Simulation summary

According to EV93, Li substituting for Ag (next to 4 Ag and 12 Au) in SrAu8Ag3 (Cm) (11.1% Li) has a density of states within about 0.4 eV of the Fermi level of 0.247 states/eV per atom.

At the optB88-vdW level, Pd₂ScMg₂ (P3̄m1, no. 164) shows a density of states within about 0.4 eV of the Fermi level of 0.559 states/eV per atom.

At the PBEsol level, MnY₆As₂ (P31m, no. 157) shows a density of states within about 0.4 eV of the Fermi level of 0.940 states/eV per atom, a spin polarisation near the Fermi level of -4.30 % and a largest spin moment on one atom of 2.068 μB.

At the PBEsol level, a zinc-for-platinum substitution in fluorite-type Sn₂Pt (1 of 8 replaced) (remark: doubtful) shows a density of states within about 0.4 eV of the Fermi level of 0.406 states/eV per atom.

According to HSE06, CuBa₂O₄ (I4/mmm, no. 139) has a density of states within about 0.4 eV of the Fermi level of 0.151 states/eV per atom.

At the GAM level, a neutral nitrogen-site vacancy (site 2 of 3) in Al₂In₃N₃As₂ (Cm, no. 8) (30-atom simulation cell) shows a density of states within about 0.4 eV of the Fermi level of 0.196 states/eV per atom.

According to WC, Y₅LaAs₃P₃ (Cm, no. 8) has a density of states within about 0.4 eV of the Fermi level of 0.135 states/eV per atom.

According to HISS+SOC, NiAs-type ZrTe has a density of states within about 0.4 eV of the Fermi level of 0.291 states/eV per atom.

According to HSE06, SnGe₃Si₁₀ (R3m, no. 160) has a density of states within about 0.4 eV of the Fermi level of 0.051 states/eV per atom.

According to r2SCAN, a nickel-for-palladium substitution (5-fold site) in PtPd₃Y₂Ge₄ (C222, no. 21) (1 of 9 replaced) has a density of states within about 0.4 eV of the Fermi level of 0.466 states/eV per atom.

At the PBEsol level, Pt substituting for Ni in TiNi2Cu (P4/mmm) (6.25% Pt) shows a density of states within about 0.4 eV of the Fermi level of 0.525 states/eV per atom.

At the HSE06 level, CuRhIrSi (F4̄3m, no. 216) (remark: doubtful: the average over energy may be far from the value at the Fermi level itself, and can even change the other way) shows a density of states within about 0.4 eV of the Fermi level of 0.241 states/eV per atom.

At the HSE12s level, CoCrHf (Amm2, no. 38) (remark: doubtful: it relaxed to a cell whose proportions differ from the given one's by over 8%) shows a density of states within about 0.4 eV of the Fermi level of 0.561 states/eV per atom.

At the HISS level, Au₆NiMg (P4/mmm, no. 123) shows a density of states within about 0.4 eV of the Fermi level of 0.262 states/eV per atom.

At the HSE12s+SOC level, V₇Nb₇Ta₇C₁₃P (R3, no. 146) shows a density of states within about 0.4 eV of the Fermi level of 0.347 states/eV per atom.

At the HISS level, a magnesium-for-tin substitution in paolovite (SnPd₂) (1 of 8 replaced) shows a density of states within about 0.4 eV of the Fermi level of 0.237 states/eV per atom.